Compound  Space group  System  Functional  Remark  Energy of formation [eV per atom]
intermetallic La₂Au₆Al  P-3m1  -  r2SCAN  -  -0.74
lithium iron carbide (LiFe₃C)  Pm-3m  -  PBEsol  -  0.09
VPt2Ge  I4/mmm  -  r2SCAN  not the ground state; doubtful: it includes the strain energy of another functional's geometry  -0.39
intermetallic SrAg₂Ga₃  P6/mmm  -  PBEsol+D3(BJ)  -  -0.35
In₄PAs₂Sb  P-4m2  -  r²SCAN+D3(BJ)  doubtful: it includes the strain energy of another functional's geometry  -0.30
vanadium molybdenum oxide (VMoO₂)  R-3m  -  RPA@r²SCAN  doubtful: it includes the strain energy of another functional's geometry  -1.59
intermetallic VRe  Imma  -  HSE06  -  -0.49
lead tin zinc selenide (PbSnZnSe₃)  I4mm  -  r²SCAN+SOC  doubtful: it includes the strain energy of another functional's geometry  -0.46
rhodium cobalt silicide (Rh₂CoSi)  I4/mmm  -  LDA  -  -0.43
intermetallic Nb₂MoAl₇Co  Cm  -  PBEsol  -  -0.28
Cd₄AsSe₂I  Aem2  -  MACE-MPA-0+D3(BJ) (machine-learned potential)  -  -0.44
ZnInGaSnN₄  Amm2  ordered, space group Cm, 50% unlike pairs  PET-OMat-S (machine-learned potential)  -  -0.06
Ga₆PAs₅  R3  -  PBEsol  -  -0.32
vanadium molybdenum oxide (V₂MoO₈)  Cmm2  -  PBEsol  -  -2.20
cesium gallium telluride (CsGaTe₂)  Ama2  -  PBEsol  -  -0.66
intermetallic Ti₄RuAl₅  P4/mmm  -  PBEsol  -  -0.44